DFT results

With r2SCAN, we obtain for monoclinic Ba$_{2}$HfZrSb$_{4}$ (space group P2/m) an average distance from the Ba site to its 6 nearest neighbors of 3.452 Å.

Calculations on monoclinic BaBiF$_{6}$ (space group C2/m) with r2SCAN+D3(BJ) yield an average distance from the Ba site to its 6 nearest neighbors of 2.781 Å.